DFT results

orthorhombic ThNi$_2$RuBe$_2$ (Cmmm, orthorhombic), (111) surface, spin polarisation off by r2SCAN meta-GGA -> surface energy 2.1 J/m2
hexagonal Zr$_8$Te (P-6m2, hexagonal), (11-20) surface by r2SCAN meta-GGA -> surface energy 1.4 J/m2
hexagonal ZrTi$_2$W$_2$AlC$_4$ (P6$_3$/mmc, hexagonal), (20-23) surface by r2SCAN meta-GGA -> surface energy 2.5 J/m2
hexagonal Ti$_2$GaN (P6$_3$/mmc, hexagonal), (10-12) surface by r2SCAN meta-GGA -> surface energy 2.1 J/m2
tetragonal Ta$_3$W$_2$SiB$_2$ (I4cm, tetragonal), (100) surface by r2SCAN meta-GGA -> surface energy 3.4 J/m2
triclinic PbHg$_3$CdZn$_4$Sn$_3$O$_{16}$ (P1, triclinic), (110) surface by r2SCAN meta-GGA -> surface energy 0.8 J/m2
β-tridymite silica, (10-10) surface by r2SCAN meta-GGA (remark: may be polar) -> surface energy 2.6 J/m2; vs experiment: SiO2 (quartz, P3121): surface energy 1 J/m² (single crystal, (10-10) face)
tetragonal BeGa$_2$SnP$_4$ (I-4, tetragonal), (211) surface by r2SCAN meta-GGA -> surface energy 1.1 J/m2
Ir2GaAl (P4/mmm), (102) surface by DFT (PBEsol) -> surface energy 1.6 J/m2
i-MAX Lu$_2$Mo$_4$Ga$_3$C$_3$, (311) surface by r2SCAN meta-GGA -> surface energy 2.0 J/m2
orthorhombic Pt$_4$InSn (Amm2, orthorhombic), (102) surface by r2SCAN meta-GGA -> surface energy 1.1 J/m2
trigonal BaCuAlSi$_2$S$_7$ (P3$_1$, trigonal), (11-20) surface by r2SCAN meta-GGA (remark: may be polar) -> surface energy 0.5 J/m2
monoclinic Tl$_2$Ge$_2$O$_7$ (P2$_1$/c, monoclinic), (011) surface by r2SCAN meta-GGA -> surface energy 0.8 J/m2
cubic Ti$_6$IrGa (Pm-3, cubic), (211) surface by DFT (PBEsol) -> surface energy 2.2 J/m2
hexagonal Hf$_6$NiGaSb (P-6, hexagonal), (21-30) surface, spin polarisation off by r2SCAN meta-GGA -> surface energy 1.9 J/m2
tetragonal perovskite strontium tantalum oxynitride, (111) surface by r2SCAN meta-GGA (remark: may be polar) -> surface energy 1.8 J/m2
rhombohedral Na$_3$CuTa$_4$O$_{12}$ (R3, rhombohedral), (10-11) surface by r2SCAN meta-GGA -> surface energy 1.1 J/m2
tetragonal Ir$_4$Be$_3$Si (I4/mmm, tetragonal), (001) surface, another termination by r2SCAN meta-GGA -> surface energy 2.7 J/m2
Zr2Te (P-62m), (30-31) surface by r2SCAN meta-GGA -> surface energy 1.0 J/m2
hexagonal Hf$_6$BSb$_2$ (P-62m, hexagonal), (11-20) surface by r2SCAN meta-GGA -> surface energy 1.8 J/m2
orthorhombic CoNi (Pbcm, orthorhombic), (001) surface by r2SCAN meta-GGA -> surface energy 2.2 J/m2
NbW9 (P4/mmm), (001) surface by r2SCAN meta-GGA -> surface energy 3.8 J/m2
cubic ErOs (Pm-3m, cubic), (110) surface by DFT (PBEsol) -> surface energy 1.4 J/m2
PbZn8Sn3O16 (P2), (010) surface by r2SCAN meta-GGA -> surface energy 1.2 J/m2